Computed values

formula, symmetry, case, functional, vacuum work function [eV]
monoclinic ZrSnSe4 (zirconium tin selenide), "C2/m, no. 12", "sheet, layer count 2", TM, 5.97
Au8CuIn2, Immm, "(001) surface, 11.8 Å film", r2SCAN, 4.56
Ni3P (nickel phosphide), -, "(001) film, roughly 10 Å in thickness, outermost Ni sites occupied by Pt", HSE06, 4.58
hexagonal Fe6Ge2P(10-10) surface, "P-62m, no. 189", slab thickness = 16.4 Å, HSE06, 4.51